{"compound": "amorphous Ga-Zn oxide (Ga:Zn = 5:1)", "system": "Ga atom (bonded to 4 O; 3.79 Å from the defect) at interstitial H (charge -1; as H on metal; nearest metals Ga at 1.5 Å, Ga at 2.4 Å, Ga at 2.6 Å, Ga at 3.0 Å and Ga at 3.1 Å)", "method": "r2SCAN", "remark": "not checked against measurements; a learned potential made the glass; usually not the lowest form at this charge; without the cell's charged background, about 0.2 eV higher per unit of positive charge; with the core hole its sign may differ", "initial-state Ga 1s binding-energy shift (relative to its element's mean in the defect-free film) [eV]": 0.19, "initial-state Ga 1s binding-energy shift (relative to the same atom without the defect) [eV]": -0.17}
{"compound": "amorphous Ga-Zn oxide (Ga:Zn = 2:1)", "system": "Ga atom (bonded to 4 O; 3.76 Å from the defect) at an O vacancy holding one H (charge -1; as H on metal; the missing O was bonded to 2 Ga and 1 Zn; nearest metals Ga at 1.4 Å, Zn at 1.8 Å, Ga at 2.2 Å, Ga at 3.1 Å and Ga at 3.2 Å)", "method": "r2SCAN", "remark": "not checked against measurements; a learned potential made the glass; metals trap two of the electrons; without the cell's charged background, about 0.2 eV higher per unit of positive charge; with the core hole its sign may differ", "initial-state Ga 1s binding-energy shift (relative to its element's mean in the defect-free film) [eV]": 0.26, "initial-state Ga 1s binding-energy shift (relative to the same atom without the defect) [eV]": 0.04}
{"compound": "non-crystalline Ga2O3", "system": "Ga atom (bonded to 5 O; 2.91 Å from the defect) at interstitial H (charge +1; as a hydroxyl; nearest metals Ga at 2.5 Å, Ga at 2.5 Å, Ga at 2.7 Å, Ga at 2.9 Å and Ga at 3.1 Å)", "method": "r2SCAN", "remark": "not checked against measurements; a learned potential made the glass; without the cell's charged background, about 0.2 eV higher per unit of positive charge; with the core hole its sign may differ", "initial-state Ga 1s binding-energy shift (relative to its element's mean in the defect-free film) [eV]": 0.39, "initial-state Ga 1s binding-energy shift (relative to the same atom without the defect) [eV]": 0.35}
{"compound": "a-InGaO (In:Ga = 1:5)", "system": "Ga atom (bonded to 5 O; 3.62 Å from the defect) at an O vacancy (charge +2; the missing O was bonded to 3 Ga; nearest metals Ga at 1.6 Å, Ga at 2.0 Å, Ga at 2.1 Å, In at 2.9 Å and Ga at 3.6 Å)", "method": "r2SCAN", "remark": "not checked against measurements; a learned potential made the glass; without the cell's charged background, about 0.2 eV higher per unit of positive charge; with the core hole its sign may differ", "initial-state Ga 1s binding-energy shift (relative to its element's mean in the defect-free film) [eV]": -0.23, "initial-state Ga 1s binding-energy shift (relative to the same atom without the defect) [eV]": -0.27}